DFT results

DyNiB₄ (space group I4/mmm, tetragonal)
functional: r2SCAN
field gradient Vzz (Ni): -3.46 ×10²¹ V/m²
field gradient's asymmetry (Ni): 0.78
quadrupole coupling size (Ni): 13.5 MHz
highest NQR line (Ni): 7.43 MHz

Hf₃Ni₂Ru (space group P4/mmm, tetragonal)
functional: r2SCAN
electrons per atom (filled shells, Hf 5d): 3.0
band centre from the Fermi level (filled shells, Hf 5d): -2.86 eV
electrons per atom (filled shells, Ni 3d): 8.8
band centre from the Fermi level (filled shells, Ni 3d): -2.33 eV
electrons per atom (filled shells, Ru 4d): 7.4
band centre from the Fermi level (filled shells, Ru 4d): -2.95 eV

MnPt₉Cu₂ (space group P4/mmm, tetragonal)
functional: r2SCAN
theoretical band gap: 0.00 eV

K₃Y₂US₆ (space group C2/m, monoclinic)
functional: r²SCAN+rVV10 shifted to the HSE06 gap
refractive index at 589 nm (along b): 1.96
refractive index at 589 nm (along a): 1.96
refractive index at 589 nm (perpendicular to the ab plane): 2.09

C₁₂H₁₆Cl₄N₂O₆Pt (space group P1̄, triclinic)
functional: r²SCAN+rVV10
field gradient Vzz (N): 1.68 ×10²¹ V/m²
field gradient's asymmetry (N): 0.09
quadrupole coupling size (N): 0.831 MHz
highest NQR line (N): 0.641 MHz

NaLi2PO4 (space group Pnma)
functional: r²SCAN shifted to the HSE06 gap
refractive index at long wavelengths: 1.54
electronic permittivity: 2.38
refractive index at 589 nm: 1.55
birefringence at long wavelengths: 0.004
birefringence at 589 nm: 0.004
Abbe number: 82
measured: refractive index 1.541 (nalipoite, single crystal, at 589 nm, greatest principal value)

NaMgPuCl₆ (space group P3̄1c, trigonal)
functional: r²SCAN+U
formation energy: -2.25 eV per atom

Mn₂FeTaO₆ (space group R3, rhombohedral)
functional: r²SCAN+U
magnetic moment: 0.00 μB per atom

RbNiTc₂O₈ (space group C2/m, monoclinic)
functional: r²SCAN+U
electrons per atom (filled shells, Rb 4p): 6.0
band centre from the Fermi level (filled shells, Rb 4p): -11.27 eV
electrons per atom (filled shells, Ni 3d): 8.2
band centre from the Fermi level (filled shells, Ni 3d): -4.54 eV
electrons per atom (filled shells, Tc 4d): 4.3
band centre from the Fermi level (filled shells, Tc 4d): -7.30 eV

SrRhIrSi₂ (space group I4̄m2, tetragonal)
functional: r2SCAN
unscreened plasma energy of free electrons: 4.19 eV
least unscreened plasma energy over polarisations: 3.68 eV
lowest plasmon: 15.13 eV
sunlight absorbed by an opaque piece: 49 %
daylight through a 10 nm film: 35 %
width of hyperbolic range: 0.00 eV

Ti₂FeAl (space group P4/mmm, tetragonal)
functional: r2SCAN
field gradient Vzz (Al): -0.70 ×10²¹ V/m²
field gradient's asymmetry (Al): 0.00
quadrupole coupling size (Al): 2.48 MHz
highest NQR line (Al): 0.743 MHz

NiIrGa (space group Cm, monoclinic)
functional: r2SCAN
mean Bader charge (Ni): 0.10 e
mean Bader charge (Ir): -0.83 e
mean Bader charge (Ga): 0.73 e

Sc₃AgGa₅ (space group P6̄2m, hexagonal)
functional: r2SCAN
shear modulus: 51.2 GPa
Young's modulus: 130 GPa
Poisson ratio: 0.27
density: 6.13 g/cm³
hydrostatic bulk modulus: 93.4 GPa
universal anisotropy index: 0.65

GeBr₂F₁₀ (space group P2₁/c, monoclinic)
functional: r²SCAN+rVV10
mean Bader basin volume (Ge): 5.5 Å³
mean Bader basin volume (Br): 18.3 Å³
mean Bader basin volume (F): 14.2 Å³

CoAsTe (space group P21/c)
functional: r2SCAN
shear modulus: 83.4 GPa
Young's modulus: 201 GPa
Poisson ratio: 0.20
density: 7.85 g/cm³
hydrostatic bulk modulus: 112 GPa
universal anisotropy index: 0.35

Y₅PTe₅ (space group C2/m, monoclinic)
functional: r²SCAN+rVV10
volume: 29.9 Å³ per atom

CuPdRh₂O₆ (space group Cmmm, orthorhombic)
functional: r2SCAN
formation energy: -0.77 eV per atom

ordered Cs₀.₅K₁.₅CdPb (space group Pm, monoclinic)
functional: r2SCAN
volume: 41.3 Å³ per atom

SrMgGe₂O₆ (space group C2/c, monoclinic)
functional: r2SCAN
volume: 12.5 Å³ per atom

Ag9GaSe6 (space group P213)
functional: r2SCAN
nearest neighbours (Ga–Se): 2.37 Å
nearest neighbours (Ag–Se): 2.59 Å

Ba₁₂P₅N₂ (space group C2/m, monoclinic)
functional: r²SCAN+rVV10
bulk modulus: 31 GPa

Tl₃Bi(PO₄)₂ (space group P3̄m1, trigonal)
functional: r2SCAN
hole mass (in the ab plane): 2.0 m_e
hole mass (along c): 2.0 m_e

CsSb₄Cl₁₃ (space group I4̄, tetragonal)
functional: r²SCAN+rVV10
field gradient Vzz (Cs): -6.21 ×10²¹ V/m²
field gradient's asymmetry (Cs): 0.00
quadrupole coupling size (Cs): 0.515 MHz
highest NQR line (Cs): 0.110 MHz
field gradient Vzz (Sb): -24.4 ×10²¹ V/m²
field gradient's asymmetry (Sb): 0.21

LaPdCuSn₂ (space group P2₁/m, monoclinic)
functional: r2SCAN
permittivity at 633 nm (ε1): -2.5
permittivity at 633 nm (ε2): 15

Na₃AgO₂ (space group Ibam, orthorhombic)
functional: r2SCAN
distance to the next valence band: 0.75 eV

SrCa₆O(PO₄)₄ (space group R3̄m, rhombohedral)
functional: r2SCAN
elastic constant (C11): 171 GPa
elastic constant (C12): 77.8 GPa
elastic constant (C13): 60.7 GPa
elastic constant (C33): 160 GPa
elastic constant (C44): 53.6 GPa
elastic constant (C14): -19.2 GPa

Zr₂Mn₃Ni₄ (space group C2/m, monoclinic)
functional: r2SCAN
largest spin moment within a sphere: 3.11 μB

KSnVCl₆ (space group P312, trigonal)
functional: r²SCAN+U+rVV10
nearest neighbours (V–Cl): 2.40 Å
nearest neighbours (Sn–Cl): 2.80 Å
nearest neighbours (K–Cl): 3.08 Å

CsCO₂N₅ (space group C2/c, monoclinic)
functional: r2SCAN
energy above hull: 614 meV/atom
cohesive energy: 4.36 eV/atom
density: 2.90 g/cm³

Ni₃Zn (space group Cmmm, orthorhombic)
functional: r2SCAN
unscreened plasma energy of free electrons: 5.86 eV
least unscreened plasma energy over polarisations: 5.17 eV
plasmonic quality −ε1/ε2 at 633 nm: 0.56
sunlight absorbed by an opaque piece: 31 %
daylight through a 10 nm film: 24 %
width of hyperbolic range: 0.00 eV

La₂UPuN₆ (space group P2₁/c, monoclinic)
functional: r2SCAN
electrons per atom (filled shells, La 5d): 1.3
band centre from the valence band top (filled shells, La 5d): -2.68 eV
electrons per atom (filled shells, La 4f): 0.2
band centre from the valence band top (filled shells, La 4f): -1.89 eV
electrons per atom (filled shells, U 6d): 2.0
band centre from the valence band top (filled shells, U 6d): -3.24 eV

BaNbO₂(AsO₄) (space group P2₁/c, monoclinic)
functional: r2SCAN
bulk over shear modulus: 2.36
longitudinal sound speed: 4.63 km/s
transverse sound speed: 2.41 km/s
mean sound speed: 2.70 km/s
Debye temperature: 321 K
minimum lattice thermal conductivity: 0.84 W/(m K)